{"formula": "alpha-aluminum(III) oxide", "sg": "R3̄c, rhombohedral", "case": "H in an interstitial position, charge 0, spin 1/2, about S6 symmetry, nucleus: Al with 6 O at 1.85 to 1.97 Å, 5.51 Å from the atom with the most spin, mean of 6 alike", "xc": "PBEsol on HSE06 geometries", "remark": "this charge is never the stable one", "quadrupole coupling eQVzz/h of ²⁷Al [MHz]": 1.88, "net spin on the atom (in its Voronoi cell) [electrons]": 0.000}
{"formula": "wurtzite aluminium nitride", "sg": "P6₃mc, hexagonal", "case": "defect pair of H in an interstitial position and a C dopant on a N site, charge -1, spin 1/2, about Cs symmetry, nucleus: Al with 1 H at 1.80 Å, 3 N at 1.92 Å and 1 C at 1.96 Å, 1.8 Å from the atom with the most spin", "xc": "hybrid DFT (HSE06)", "remark": "this charge is never the stable one", "quadrupole coupling eQVzz/h of ²⁷Al [MHz]": -3.34, "field-gradient asymmetry η": 0.31, "net spin on the atom (in its Voronoi cell) [electrons]": 0.021, "net s spin on the atom (in its PAW sphere) [electrons]": 0.001, "net p spin on the atom (in its PAW sphere) [electrons]": 0.003, "net d spin on the atom (in its PAW sphere) [electrons]": 0.012}